compound, space group, system, observed, functional, remark, result
Ga2AlNP2, Cm, "neutral P_i defect, 36-atom cell", -, HSE, -, theoretical widest gap in the density of states around E_F 0.533 eV; theoretical HOMO-LUMO energy gap ΔE_HL 0.000 eV
Sr3SeTe2, C2/m, "P substituting for Se, 1 in 5", -, DD-PBE0, -, theoretical widest gap in the density of states around E_F 1.399 eV; theoretical HOMO-LUMO energy gap ΔE_HL 1.103 eV; net spin magnetic moment per cell 1 μB; largest atomic spin magnetic moment 0.296 μB
Ag2CoAlF7, Imma, -, -, HSE, -, theoretical widest gap in the density of states around E_F 3.139 eV; theoretical HOMO-LUMO energy gap ΔE_HL 3.139 eV; largest atomic spin magnetic moment 2.731 μB
ZrSSe, P3m1, "Cl_Se defect (site 5 of 5), 1 in 15", "ZrSSe (P-3m1): band gap 1.46 eV (single crystal, n-type, approximate)", r²SCAN, "doubtful: the moment doesn't fit the electron count, so bands are partly filled on this k-mesh", theoretical widest gap in the density of states around E_F 0.531 eV; theoretical HOMO-LUMO energy gap ΔE_HL 0.000 eV
magnesium orthosilicate, Cmc21, "Cr_Mg defect (4-fold site), 1 in 12", "undoped Mg2SiO4 (forsterite, olivine, Pnma): band gap 8.8 eV (approximate)", HSE, -, theoretical widest gap in the density of states around E_F 4.028 eV; theoretical HOMO-LUMO energy gap ΔE_HL 4.028 eV; net spin magnetic moment per cell 4 μB; largest atomic spin magnetic moment 3.259 μB
CsYIn2Cl6, R3, "Hg_In defect (site 2 of 2), 1 in 6", -, HSE, -, theoretical widest gap in the density of states around E_F 2.825 eV; theoretical HOMO-LUMO energy gap ΔE_HL 0.942 eV; net spin magnetic moment per cell 1 μB; largest atomic spin magnetic moment 0.434 μB
Ba4BiI5, Immm, "neutral Vac_Ba defect (7-fold site), 30-atom cell", -, HSE, -, theoretical widest gap in the density of states around E_F 0.963 eV; theoretical HOMO-LUMO energy gap ΔE_HL 0.000 eV; net spin magnetic moment per cell 2 μB; largest atomic spin magnetic moment 0.586 μB
LaScTl2Se4, P2/m, "neutral Se vacancy (next to 1 La, 2 Sc and 3 Tl), 32-atom cell", -, GGA-PBEsol, -, theoretical widest gap in the density of states around E_F 0.678 eV; theoretical HOMO-LUMO energy gap ΔE_HL 0.157 eV
Mo3Re2S7Te3, Cm, -, -, rev-vdW-DF2, -, theoretical widest gap in the density of states around E_F 0.209 eV; theoretical HOMO-LUMO energy gap ΔE_HL 0.033 eV
Zn3Si3WO12, R3, "Hg_Zn defect, 1 in 6", -, OFR2, -, theoretical widest gap in the density of states around E_F 2.938 eV; theoretical HOMO-LUMO energy gap ΔE_HL 2.938 eV
ordered In0.375Ga0.125Al0.5P, P3m1, "neutral Vac_P defect (site 3 of 8), 48-atom cell", -, HSE, doubtful, theoretical widest gap in the density of states around E_F 0.673 eV; net spin magnetic moment per cell 1 μB
pyrite-type SiN2, -, "Ni_N defect, 1 in 32", -, HSE, doubtful, theoretical widest gap in the density of states around E_F 2.367 eV
Sr3Bi2S4Te2, R-3m, -, -, rVV10, doubtful: it relaxed to a cell whose proportions differ from the given one's by over 8%, theoretical widest gap in the density of states around E_F 0.951 eV; theoretical HOMO-LUMO energy gap ΔE_HL 0.951 eV
M-fergusonite lutetium niobate, -, -, -, sX-LDA, -, theoretical widest gap in the density of states around E_F 5.149 eV; theoretical HOMO-LUMO energy gap ΔE_HL 5.149 eV
CsSnF2Br, Cm, "neutral Vac_Sn defect, 35-atom cell", -, HSE, -, theoretical widest gap in the density of states around E_F 3.605 eV; theoretical HOMO-LUMO energy gap ΔE_HL 3.605 eV
R-niobium pentoxide, -, "Se_O defect (next to 3 Nb), 1 in 30", undoped Nb2O5 (amorphous): band gap 3.4 eV, DSH, -, theoretical widest gap in the density of states around E_F 3.753 eV; theoretical HOMO-LUMO energy gap ΔE_HL 3.753 eV